DFT results

| Formula | Space group | System | Theory | Remark | Theoretical E_gap [eV] | measured |
|---|---|---|---|---|---|---|
| Ti2CoIr2CuGa2 | P-4m2 | - | HSE06 | - | 0.0 | - |
| ScBaSiF | P4/nmm | (100) in-plane biaxial strain of +1.5%, no out-of-plane cell relaxation | HISS | - | 1.5 | - |
| Cd5PbSe6 | C2/m | - | HSE06 | - | 0.6 | - |
| GaAlSSe2 | Cc | - | B3LYP | - | 3.3 | - |
| Mo2WNbTa2 | Cmmm | - | r2SCAN | - | 0.0 | - |
| Al4NiSi | P4/mmm | - | HSE06 | - | 0.0 | - |
| beta-cristobalite-type GeO2 | I-42d | - | r2SCAN0 | - | 7.0 | GeO2 (rutile, P42/mnm): band gap 4.6 eV |
| HfHgI6 | R-3 | - | r2SCAN0 | - | 2.3 | - |
| Fe2Al3Ga | C2 | -1% biaxial strain in the (001) plane | PBEsol+SOC | doubtful: the gap is so narrow that the bands may be crossed or inverted | 0.1 | - |
| PtW2 | I4/mcm | lattice parameters set to W2Co values | AM05 | - | 0.0 | - |
| ZnSe | - | at p = 1 GPa | optB88-vdW | - | 1.1 | ZnSe (F-43m) at ambient pressure: band gap 2.67 eV (300 K, direct) |
| ZrPbO4 | I-4m2 | on the lattice of ZrSnO4 | HSE06 | - | 3.3 | - |